According to BLYP, WZrN2O2 (C2/m, No. 12) (remark: doubtful: it includes the strain energy of another functional's geometry) has an energy of formation of -1.98 eV per atom.

According to PBEsol, FeB-type titanium monosilicide (remark: doubtful: it includes the strain energy of another functional's geometry) has an energy of formation of -0.85 eV per atom. Experimentally, it has a formation enthalpy of -39.2 kcal/mol (orthorhombic).

According to SevenNet-0 (machine-learned potential), ordered Cd0.5Hg0.5S (R3m, No. 160) has an energy of formation of -0.38 eV per atom.

At the PET-OMat-S (machine-learned potential) level, Bi2AgCoY2 (R3m, No. 160) shows an energy of formation of -0.46 eV per atom.

According to PET-OMat-S (machine-learned potential), RuNiSi2 (P21) has an energy of formation of -0.59 eV per atom.

At the PBE+SOC level, a free-standing 2D crystal of ordered Sn0.5Ge1.5PbSe3 (remark: doubtful: it includes the strain energy of another functional's geometry) shows an energy of formation of -0.28 eV per atom.

According to WC, AgAlTe2 (I-42d) (remark: doubtful: it includes the strain energy of another functional's geometry) has an energy of formation of -0.29 eV per atom.

At the PBEsol level, Ca3AsBr3 (Pm-3m, No. 221) shows an energy of formation of -1.90 eV per atom.

At the PBEsol level, zirconium diphosphide (Pnma, No. 62) shows an energy of formation of -1.10 eV per atom.

At the PET-OMat-S (machine-learned potential) level, LaCuAl3 (I4mm) shows an energy of formation of -0.49 eV per atom.

At the vdW-DF-cx level, Al4C2Si (R-3m, No. 166) (remark: doubtful: it includes the strain energy of another functional's geometry) shows an energy of formation of 0.04 eV per atom.

According to PBE+D3(BJ), In3Sb3SeTe5S3 (Cm, No. 8) has an energy of formation of -0.29 eV per atom.